Within r²SCAN+rVV10, C13H12ClN3O3 (Cc, monoclinic) is found to have an effective mass of electrons along the crystallographic b axis of 4.1 m₀.
C12H11N5O2S (Pc, monoclinic) was studied in r²SCAN+rVV10, where its electron effective mass at 3° from the a axis equals 4.2 m₀ and its effective mass of electrons at an angle of 3° to the normal of the ab plane equals 7.1 m₀.
As1 Fe1 P1 (P2_1/c, monoclinic) was studied in DFT-r2SCAN, where its effective mass of electrons at an angle of 9° to the normal of the ab plane equals 0.99 m₀, its electron effective mass at 9° from the a axis equals 1.1 m₀ and its effective mass of electrons along the crystallographic b axis equals 3.0 m₀.
Within DFT-r2SCAN, CsMg3ZnP3 (cesium magnesium zinc phosphide) (Pmm2, orthorhombic) is found to have an electron effective mass along a of 0.34 m₀, an effective mass of electrons along the crystallographic b axis of 0.36 m₀ and an effective mass of electrons along the crystallographic c axis of 0.45 m₀.